DFT results

compound & symmetry & method & remark & electron effective mass [electron masses] \\
\hline
trigonal AuAlS$_2$ & #156 & HSE06 & doubtful & 0.19 \\
tetragonal KIn$_4$I$_5$ & #87 & PBEsol & - & 0.33 \\
CdSiF6 & R-3 & HSE06 & - & 0.60 \\
trigonal Ca$_2$Al$_2$S$_2$Se$_3$ & #164 & r²SCAN+D3(BJ) & - & 0.24 \\
monoclinic Zn$_4$S$_2$SeTe & #6 & r²SCAN+D3(BJ) & - & 0.17 \\
rhombohedral CsRbSn$_2$Br$_6$ & #155 & PBEsol & - & 0.23 \\
cubic Pb$_2$AlTaO$_6$ & #225 & PBEsol & - & 0.26 \\
BaSr2Bi2 & P-3m1 & GLLB-SC & - & 0.14 \\
triclinic CsHgBiBr$_3$Cl$_3$ & #1 & LDA & - & 0.93 \\
hexagonal TiSiC$_2$ & #186 & r²SCAN+rVV10 & - & 0.39 \\
orthorhombic MoIn$_2$SbO$_8$ & #65 & r²SCAN-L & not the ground state & 0.70 \\
monoclinic NaCu$_2$Ag$_3$Cl$_6$ & #5 & GFN1-xTB (tight binding) & - & 0.73 \\
tetragonal Rb$_4$SSe & #123 & r2SCAN & - & 0.34 \\
orthorhombic Cu$_2$MgTiS$_2$Se$_2$ & #42 & r2SCAN & - & 0.79 \\
BeZn3S2Se2 & Cmm2 & AM05 & - & 0.19 \\
rhombohedral Al$_6$GaP$_4$As$_3$ & #160 & r²SCAN+D3(BJ)-ATM & - & 0.34 \\